DFT results

According to DFT (r2SCAN), the (10-10) V2TiBaO8 surface (space group P-3m1) (4.8 Å film) has a γ_surf of 1.9 J/m2.
At the HSEsol level, the (1 0 0) AlZnNO surface (space group Pca2_1) (5.5 Å film) shows an ionisation energy of 6.1 eV.
At the r²SCAN+SOC level, ScPd5Te (space group P4/mmm) shows an average DOS within approximately ±0.4 eV of the Fermi level of 0.358 states/eV per atom.
At the hybrid DFT (HSE06) level, a neutral H interstitial in V6WMo (space group Amm2) (32-atom cell, from the pure elements) (remark: doubtful: it includes the strain energy of another functional's geometry) shows a formation energy E_f of -0.5 eV.
According to MACE-MPA-0+D3(BJ) (machine-learned potential), ScTaO4 (scandium tantalate) (space group P2/m) has a wavenumber of the lowest-lying optical phonon at the Brillouin zone centre (negative if imaginary) of 115.2 cm⁻¹.
At the hybrid DFT (HSE06) level, Mg6VZnO8 (space group P4/mmm) shows a calculated electronic gap between occupied and empty levels of 1.699 eV and a largest local spin magnetic moment μ_spin of 2.381 μ_B.
At the PET-OMat-S (machine-learned potential) level, TaCaGe (space group P4/nmm) shows a stiffness matrix element C11 of 103.2 GPa, a stiffness matrix element C12 of 104.6 GPa, a stiffness matrix element C13 of 30.75 GPa, a stiffness matrix element C33 of 89.41 GPa and a stiffness matrix element C44 of 42.59 GPa.
According to AM05, S substituting for O (6-fold site) in Cs2CaCd2O4 (space group C2/m) (1 in 12) (remark: doubtful: it includes the strain energy of another functional's geometry) has a ΔE_sub of 1.3 eV.
According to hybrid DFT (HSE06), the (1 0 0) NiCo2W surface (space group I-4m2) (3.5 Å film) has an average DOS within approximately ±0.2 eV of the Fermi level of 0.281 states/eV per atom, a spin polarization near the Fermi level of 61.10 % and a largest local spin magnetic moment μ_spin of 2.049 μ_B.
At the hybrid DFT (HSE06) level, B8As3P5 (space group Cm) shows a calculated density of 3.946 g/cm3, an average distance from each atom to its closest neighbor of 1.970 Å, a unit-cell parameter a of 11.24 Å, a cell parameter along the b axis of 6.488 Å, a unit-cell parameter c of 5.377 Å and a β angle of the conventional unit cell of 90.00 °.
At the hybrid DFT (HSE06) level, Rh2Ir (space group I4_1/amd) (remark: doubtful: it includes the strain energy of another functional's geometry) shows a ΔHf of 0.0 eV/atom.
According to HSE06+D3, substitutional bromine on the chlorine site (Br_Cl) (site 2 of 3) in La2H2Cl3I (space group P3m1) (1 in 12) has a calculated largest gap near EF of 4.599 eV and a calculated electronic gap between occupied and empty levels of 4.599 eV.
At the hybrid DFT (HSE06) level, the (110) surface of HfPtNiIn (space group F-43m) (9.0 Å film) shows an average DOS within approximately ±0.2 eV of the Fermi level of 0.460 states/eV per atom.
At the DFT (r2SCAN) level, a neutral mercury-on-magnesium antisite defect (Hg_Mg) in Zn2HgMgTe4 (space group P3m1) (32-atom cell) shows a mean outward NN displacement Δr around the defect of 0.046 Å and a largest host-atom relaxation distance of 0.067 Å.
According to DFT-PBEsol, Cd substituting for Al (site 3 of 3) in Sr2Au3AgAl4 (space group C222) (1 in 12) has a ΔE_sub of 0.5 eV.
According to DFT (r2SCAN), substitutional phosphorus on the carbon site (P_C) (site 1 of 4) in TiHf7C8 (space group P4/mmm) (1 in 16) has an average DOS within approximately ±0.4 eV of the Fermi level of 0.139 states/eV per atom.
According to DFT-PBEsol, the (1 0 0) Rh2EuGe2 surface (space group I4/mmm) (4.1 Å film) has a vacuum work function of 4.2 eV.
According to DFT (r2SCAN), substitutional arsenic on the germanium site (As_Ge) in Zr3GeO8 (space group I-42m) (1 in 4) has a ΔE_sub of 3.4 eV.
According to HISS, the (1 0 0) Sc4CS3 surface (space group I4/mmm) (10.1 Å film) has a vacuum work function of 2.5 eV.
At the DFT-PBEsol level, GaAlIn2Se4 (space group P1) shows a mean atomic volume of 26 Å3/atom.
At the EAM (force field) level, AgNiCo2 (space group P4mm) shows a Voigt–Reuss–Hill shear modulus of 46.32 GPa, a Young's modulus (Voigt–Reuss–Hill average) of 124.9 GPa, a stiffness matrix element C11 of 209.3 GPa, a stiffness matrix element C12 of 77.70 GPa, a stiffness matrix element C13 of 125.5 GPa and a stiffness matrix element C33 of 163.1 GPa.
At the SOGGA level, a slab model of the (001) surface of SnAg4Se5 (about 8 Å thick, with Zr for the outermost Sn) shows a vacuum work function of 5.2 eV.
According to r²SCAN+rVV10, the (10-11) Ni6Fe surface (space group R-3) (4.1 Å film) has an average DOS within approximately ±0.2 eV of the Fermi level of 0.786 states/eV per atom and a largest local spin magnetic moment μ_spin of 3.139 μ_B.
According to hybrid DFT (HSE06), a free-standing 2D crystal of CoSeBr (space group C2/m) (2 layers) has an electron affinity of 4.3 eV.
According to DFT (r2SCAN), a neutral molybdenum monovacancy (v_Mo) (site 1 of 5) in Mo5VTi2N4 (space group Pmm2) (24-atom cell, from the pure elements) has a formation energy E_f of 2.4 eV.
According to r²SCAN+D3(BJ)-ATM, SnCaK2O4 (space group P2/m) has a calculated largest gap near EF of 2.748 eV and a calculated electronic gap between occupied and empty levels of 2.748 eV.
At the DFT (r2SCAN) level, the (001) surface of Ta2WMo8 (space group C2/m) (20.5 Å film) shows an average DOS within approximately ±0.2 eV of the Fermi level of 0.641 states/eV per atom.
At the DFT (r2SCAN) level, the (0 0 1) GaRh6Sc5 surface (space group Immm) (6.7 Å film) shows a γ_surf of 1.8 J/m2.
At the vdW-DF3-opt1 level, substitutional selenium on the tellurium site (Se_Te) (site 1 of 3) in Cd5MgTe6 (space group P-4m2) (1 in 12) shows a ΔE_sub of -0.3 eV.
According to PET-OMat-S (machine-learned potential), BiAu2Mg (space group P4/mmm) has a wavenumber of the lowest-lying optical phonon at the Brillouin zone centre (negative if imaginary) of 21.80 cm⁻¹.
At the TM level, LaY3O6 (space group R-3) shows a directional harmonic mean hole mass ⟨1/mh*⟩⁻¹ of 1.911 m0.
At the DFT (r2SCAN) level, a neutral Au vacancy in Zr4AuN3 (space group P63/mmc) (48-atom cell, from the pure elements) shows a formation energy E_f of 2.0 eV.